We ran PBEsol on Sn_W (6-fold site) in alpha-La2W2O9 (1 in every 4 substituted) and found that its net magnetic moment of the simulation cell (spin only) is 2 μ_B and its largest on-site spin moment is 0.521 μ_B.
When a (11-20)-oriented MgCd2STe2 surface (space group P3m1, No. 156) (film thickness 8.8 Å) is calculated with HSE06, the surface energy γ is 0.25 J/m^2.
When MnPdAl2 (space group P4/mmm, No. 123) is calculated with LDA, the electronic density of states near the Fermi level (within about 0.2 eV) is 0.510 states/eV per atom, the ⟨vF⟩ is 3.936 10⁵ m/s, the spin polarisation near the Fermi level is -49.32 % and the largest on-site spin moment is 1.918 μ_B.
When Ta2RuPt (space group I4/mmm, No. 139) is calculated with MS0 (remark: doubtful: it includes the strain energy of another functional's geometry), the E_form is -0.56 eV per atom.
When ZrPd7As2 (space group I4/mmm) is calculated with PBEsol, the electronic density of states near the Fermi level (within about 0.4 eV) is 0.429 states/eV per atom.
When AlIn4P2Sb3 (space group Cm) is calculated with SCAN+rVV10 (remark: doubtful: it includes the strain energy of another functional's geometry), the ΔH_mix relative to In5P2Sb3 (Imm2) and Al5P2Sb3 (Imm2) is 10.89 meV/atom.
We ran PBEsol on a (001)-oriented ScPdIn2 surface (space group Cmcm, No. 63) (film thickness 3.6 Å) and found that its surface energy γ is 1.41 J/m^2.
We ran HSE06 on Zr3TiMoC5 (space group Cm) and found that its electronic density of states near the Fermi level (within about 0.4 eV) is 0.171 states/eV per atom.
We ran HSE06 on the (110) surface of MgZrN2 (space group I41/amd) (14.1 Å film) and found that its theoretical minimum direct energy gap is 1.865 eV.
We ran LDA on the (110) surface of SrNiSi (space group P213) (8.8 Å film) and found that its WF is 1.85 eV.
We ran r²SCAN+SOC on a neutral Zr interstitial in Zr4CO (space group Pnc2) (24-atom cell, from the pure elements) (remark: doubtful: it includes the strain energy of another functional's geometry) and found that its E_form is 5.14 eV.
When a neutral O vacancy (next to 2 Ir and 1 Ru) in RuIrO4 (space group Cmmm) (24-atom cell, from the pure elements) is calculated with r2SCAN, the E_form is 3.81 eV.
When Co3Ni4 (space group I4/mmm, No. 139) is calculated with PBEsol+DMFT, the largest long-lived d-shell local moment in the paramagnetic state is 1.111 μ_B and the largest instantaneous d-electron local moment is 1.687 μ_B.
When KNaSmNbO5 (space group P4/nmm, No. 129) is calculated with PBEsol, the cell length a is 5.646 Å and the unit-cell edge length c is 8.241 Å.
When a (11-20)-oriented PdCuSn2 surface (space group P-3m1, No. 164) (film thickness 8.2 Å) is calculated with r²SCAN+SOC, the electronic density of states near the Fermi level (within about 0.2 eV) is 0.470 states/eV per atom.
We ran vdW-DF2 on the (010) surface of K2Ni3Se4 (space group Fddd) (10.4 Å film) and found that its WF is 4.42 eV.